DFT results

Crystal	Space group	System	Functional	Remark	Result
Pb7S5Se2	No. 2	V_Pb^{0} (site 2 of 4), vs. pure elements, 28 atoms/cell	DFT-HSE06	doubtful: it includes the strain energy of another functional's geometry	ΔEf 2.71 eV
RuPt2Ni2Al5(110) slab	No. 99	8.5 Å thick	DFT-HSE06	-	density of electronic states g(E) within roughly 0.2 eV on either side of the Fermi level 0.334 states/eV per atom
RuNiCu2(11-20) slab	No. 160	7.7 Å thick	HSE03	-	calculated band-gap energy 0.00 eV
Hf2Ag5Au3	No. 38	-	SOGGA	-	formation enthalpy -0.13 eV per atom
Ag2CuSnSe4(100) slab	No. 82	11.7 Å thick	HSEsol	-	electron affinity χ 5.35 eV
Mg6Ga5N	No. 167	-	DFT-r2SCAN	-	formation enthalpy -0.26 eV per atom
HfS3 (hafnium trisulfide)	No. 11	La_Hf, 1 out of 8	r²SCAN+D3(BJ)	-	lattice parameter a 5.128 Å; b 3.665 Å; unit-cell edge length c 9.118 Å; average of the 8 shortest interatomic distances from the doping site 2.902 Å; atomic volume change ΔΩ/Ω0 4.261 %
LaIrSbO	P4/nmm	-	optB88-vdW	-	density of electronic states g(E) within roughly 0.4 eV on either side of the Fermi level 0.387 states/eV per atom
Sn4SbAs2(101) slab	No. 121	15.7 Å thick	DFT-HSE06	-	calculated band-gap energy 0.00 eV
BaSi2	P6/mmm	(10-11) surface, 17.3 Å film	DFT-r2SCAN	doubtful: the reference from which the result counts may be unsound	surface energy σ 0.33 J/m²
V2FePt6(10-10) slab	No. 189	19.1 Å thick	DFT-r2SCAN	not the ground state	surface energy σ 2.12 J/m²
AuAl7	Fm-3m	Ge substituting for Al (next to 12 Al), 1 in 56	vdW-DF2	-	substitutional energy 0.73 eV
Ni6Cu3Sn2Sb	No. 164	-	DFT-PBEsol	-	K0 173 GPa
Y6ScAlN8	R-3m	-	M08-SO	-	calculated largest spacing between adjacent energy levels near the Fermi level 3.578 eV; calculated energy separation between the highest filled and lowest empty states 3.578 eV
TiMnIrSn	F-43m	-	PBEsol+DMFT	-	largest persistent d-electron local moment in the paramagnet 0.272 Bohr magnetons; instantaneous d-shell moment (maximum over sites) 1.877 Bohr magnetons
Ga2PSb	No. 122	Ge_P, 1 out of 10	DFT-HSE06	doubtful: it includes the strain energy of another functional's geometry	substitutional energy 1.62 eV